First-principles data

r2SCAN + transition-state theory with r2SCAN vibrations predicts that Rh–Si vacancy pair in Rh2Si (No. 62) (remark: this method missed its lab check on diffusion in compounds; a lower path may exist) has a base-10 logarithm of the a-axis defect diffusivity in cm²/s at 300 °C of -13.3.
r2SCAN + transition-state theory with r2SCAN vibrations gives the Si atom adsorbed on the Si-terminated B20-RhSi(111) surface (ideal cut, lowest-energy termination) (remark: this method missed its lab check on pure metals' adatoms; this ideal face wouldn't be stable in equilibrium) a log₁₀(Dd / cm² s⁻¹) at 300 °C of -9.6, a decimal logarithm of the thickness-weighted surface mass diffusivity δD in cm³/s at 100 °C in the stoichiometric crystal of -33.3, a decimal logarithm of the thickness-weighted surface mass diffusivity δD in cm³/s at 300 °C in the stoichiometric crystal of -24.9 and a decimal logarithm of the thickness-weighted surface mass diffusivity δD in cm³/s at 400 °C in the stoichiometric crystal of -22.6.
r2SCAN + transition-state theory with r2SCAN vibrations gives interstitial Zr in Al3Zr (I4/mmm) (D023 structure) (remark: this method missed its lab check on diffusion in compounds; its lowest form is Zr on Al's site plus Al interstitial; a lower path may exist) a base-10 logarithm of the c-axis defect diffusivity in cm²/s at 300 °C of -38.6.